Simulation summary

We ran rev-vdW-DF2//r2SCAN+rVV10 on the reaction Hf* + F* + SiBr4(g) → HfBr* + SiFBr3(g) at a top Hf atom (originally bonded to 6 F) on HfF4(100) surface (lateral cell area of 1.52 nm²) (remark: not checked against measurements) and found that its reaction energy for uptake of the ligand is -0.21 eV. When the reaction Ga(acac)2* + F* + Sn(acac)2(g) → Ga(acac)3* + SnF(acac)(g) at a top Ga atom (originally bonded to 3 F and 2 O) on fluorinated β-Ga2O3(010) with 11.6 F/nm² (lateral cell area of 1.37 nm²) is calculated with rev-vdW-DF2//r2SCAN+rVV10 (remark: not checked against measurements; a state may be metastable; crowded by its periodic images; the surface is metastable, as it has a lower form), the reaction energy for uptake of the ligand is 0.48 eV. When the reaction InCl3* + NMe3(g) → InCl3(NMe3)* at a top In atom (originally bonded to 5 O) on (111)-oriented bixbyite In2O3 with a clean surface (lateral cell area of 1.78 nm²) is calculated with HSE06-D3(BJ)//r2SCAN+rVV10 (remark: not checked against measurements; a state may be metastable; the last uptake includes an O atom's return to its site), the reaction energy for uptake of the ligand is -1.02 eV. We ran r2SCAN+rVV10 on the reaction Hf(py)* + pyridine(g) → Hf(py)2* (py = pyridine) at a top Hf atom (originally bonded to already come out onto the surface, 6.3 Å from its site, and has 6 F) on F-terminated m-HfO2(-111) (18.3 F nm⁻²) (rebuilt surface, 1.31 nm² simulation cell) (remark: not checked against measurements; crowded by its periodic images; the surface has many rebuilt forms, and lower ones may exist; the surface is metastable, as it has a lower form) and found that its reaction energy for uptake of the ligand is -1.80 eV. When the reaction Zr(NH2)3* + F* + NH3(g) → Zr(NH2)4* + HF(g) at a top Zr atom (originally bonded to 6 F) on β-ZrF4(100) slab (lateral cell area of 1.54 nm²) is calculated with ωB97M-V//r2SCAN+rVV10 (remark: not checked against measurements; a state may be metastable), the reaction energy for uptake of the ligand is 1.24 eV. When the reaction Al* + F* + HI(g) → AlI* + HF(g) at a top Al atom (originally bonded to 3 F and 3 O) on (0001) surface of fluorinated α-Al2O3, 10.2 F atoms/nm² (rebuilt surface, 1.37 nm² simulation cell) is calculated with ωB97M-V//r2SCAN+rVV10 (remark: not checked against measurements; the starting site has a lower form; the surface has many rebuilt forms, and lower ones may exist), the reaction energy for uptake of the ligand is 0.20 eV. When the reaction La(NH3)* + NH3(g) → La(NH3)2* at a top La atom (originally bonded to 8 Cl) on LaCl3(10-10) surface (lateral cell area of 1.96 nm²) is calculated with ωB97M-V//r2SCAN+rVV10 (remark: not checked against measurements; a state may be metastable), the reaction energy for uptake of the ligand is -0.60 eV. We ran rev-vdW-DF2//r2SCAN+rVV10 on the reaction Al(Me2amd)2* + F* + H(Me2amd)(g) → Al(Me2amd)3* + HF(g) (Me2amd = N,N'-dimethylacetamidinate) at a top Al atom (originally bonded to 4 F and 2 O) on a-AlOF (rebuilt surface, 1.39 nm² simulation cell) (remark: not checked against measurements; a state may be metastable; one site of one small amorphous model) and found that its reaction energy for uptake of the ligand is 1.22 eV. When the reaction Ti(HCOO)3* + HCOOH(g) → Ti(HCOO)4* + H* (on O) at a top Ti atom (originally bonded to 5 O) on bare rutile TiO2(110) (1.15 nm² cell) is calculated with ωB97M-V//r2SCAN+rVV10 (remark: not checked against measurements; a state may be metastable; sensitive to the slab's thickness), the reaction energy for uptake of the ligand is -0.98 eV. When the reaction Mg* + Cl* + H2(g) → MgH* + HCl(g) at a top Mg atom (originally bonded to 5 Cl) on MgCl2(10-14) surface (lateral cell area of 1.56 nm²) is calculated with RPBE//r2SCAN+rVV10 (remark: not checked against measurements), the reaction energy for uptake of the ligand is 1.82 eV. When the reaction Ga* + F* + CH4(g) → Ga(CH3)* + HF(g) at a top Ga atom (originally bonded to 3 N and 3 F) on GaN(0001), with three F for every four top Ga atoms (lateral cell area of 1.40 nm²) is calculated with ωB97M-V//r2SCAN+rVV10 (remark: not checked against measurements; the polar slab has an unscreened field), the reaction energy for uptake of the ligand is 0.94 eV. We ran rev-vdW-DF2//r2SCAN+rVV10 on the reaction ZnCl2* + PMe3(g) → ZnCl2(PMe3)* at a top Zn atom (originally bonded to 3 O) on bare wurtzite ZnO(10-10) (1.34 nm² cell) (remark: not checked against measurements; a state may be metastable) and found that its reaction energy for uptake of the ligand is -1.34 eV.